DFT-r2SCAN run on CsV2SbO8 (space group No. 147), 121Sb Mössbauer parameters finished: Sb Mössbauer shift δ (w.r.t. InSb) = 9.08 mm/s, signed quadrupole coupling constant (QCC) of Sb = 0.19 mm/s, principal EFG component V_zz at the Sb site = -0.44 ×10²¹ V/m², η_Q(Sb) = 0.00
r2SCAN+rVV10 run on CsGaSb2 (space group C2/c), 121Sb Mössbauer spectrum finished: Sb Mössbauer shift δ (w.r.t. InSb) = -0.69 mm/s, signed quadrupole coupling constant (QCC) of Sb = -11.17 mm/s, principal EFG component V_zz at the Sb site = 25.5 ×10²¹ V/m², η_Q(Sb) = 0.84
r2SCAN+rVV10 run on LaSbTe (space group No. 139), 121Sb Mössbauer parameters finished: Sb Mössbauer shift δ (w.r.t. InSb) = -1.23 mm/s, signed quadrupole coupling constant (QCC) of Sb = 20.80 mm/s, principal EFG component V_zz at the Sb site = -47.4 ×10²¹ V/m², η_Q(Sb) = 0.20
DFT-r2SCAN run on Sc5Si2Sb2 (space group Cmce), 121Sb Mössbauer spectrum finished: Sb Mössbauer shift δ (w.r.t. InSb) = 1.30 mm/s, signed quadrupole coupling constant (QCC) of Sb = 1.33 mm/s, principal EFG component V_zz at the Sb site = -3.03 ×10²¹ V/m², η_Q(Sb) = 0.75
r2SCAN+rVV10 run on Sr2SnSbSe5 (space group No. 36), 121Sb Mössbauer parameters finished: Sb Mössbauer shift δ (w.r.t. InSb) = -6.93 mm/s, signed quadrupole coupling constant (QCC) of Sb = -6.14 mm/s, principal EFG component V_zz at the Sb site = 14.0 ×10²¹ V/m², η_Q(Sb) = 0.49
r2SCAN+rVV10 run on Cs4ZnSb2 (space group R-3m), 121Sb Mössbauer spectrum finished: Sb Mössbauer shift δ (w.r.t. InSb) = 0.64 mm/s, signed quadrupole coupling constant (QCC) of Sb = -4.53 mm/s, principal EFG component V_zz at the Sb site = 10.3 ×10²¹ V/m², η_Q(Sb) = 0.00
r2SCAN+rVV10 run on Ca2ZnSbAs (space group No. 11), 121Sb Mössbauer parameters finished: Sb Mössbauer shift δ (w.r.t. InSb) = 1.14 mm/s, signed quadrupole coupling constant (QCC) of Sb = 2.01 mm/s, principal EFG component V_zz at the Sb site = 4.58 ×10²¹ V/m², η_Q(Sb) = 0.99
DFT-r2SCAN run on Zr3Sn4Sb2 (space group C2), 121Sb Mössbauer spectrum finished: Sb Mössbauer shift δ (w.r.t. InSb) = -0.14 mm/s, signed quadrupole coupling constant (QCC) of Sb = 6.53 mm/s, principal EFG component V_zz at the Sb site = 14.9 ×10²¹ V/m², η_Q(Sb) = 0.98
r2SCAN+rVV10 run on dimer-phase Cs3Sb2I9, 121Sb Mössbauer parameters finished: Sb Mössbauer shift δ (w.r.t. InSb) = -8.05 mm/s, signed quadrupole coupling constant (QCC) of Sb = 1.60 mm/s, principal EFG component V_zz at the Sb site = -3.65 ×10²¹ V/m², η_Q(Sb) = 0.00
r2SCAN+rVV10 run on La5Bi4Sb (space group No. 87), 121Sb Mössbauer parameters finished: Sb Mössbauer shift δ (w.r.t. InSb) = 1.08 mm/s, signed quadrupole coupling constant (QCC) of Sb = -0.33 mm/s, principal EFG component V_zz at the Sb site = 0.76 ×10²¹ V/m², η_Q(Sb) = 0.00
DFT-r2SCAN run on InRuSbO6 (space group No. 102), 121Sb Mössbauer parameters finished: Sb Mössbauer shift δ (w.r.t. InSb) = 6.99 mm/s, signed quadrupole coupling constant (QCC) of Sb = -2.95 mm/s, principal EFG component V_zz at the Sb site = 6.73 ×10²¹ V/m², η_Q(Sb) = 0.22
r2SCAN+rVV10 run on CsSnSbS3 (space group No. 11), 121Sb Mössbauer parameters finished: Sb Mössbauer shift δ (w.r.t. InSb) = -4.87 mm/s, signed quadrupole coupling constant (QCC) of Sb = 12.79 mm/s, principal EFG component V_zz at the Sb site = -29.2 ×10²¹ V/m², η_Q(Sb) = 0.01